First-principles data

Al4 C1 F6 O1 [R3m, No. 160]; LDA; reciprocal of the direction-averaged inverse hole effective mass 0.993 mₑ
Au4 Co1 Y5 [P4/mmm, No. 123]; PET-OMat-S (machine-learned potential); mean atomic volume 22.5 Å^3/atom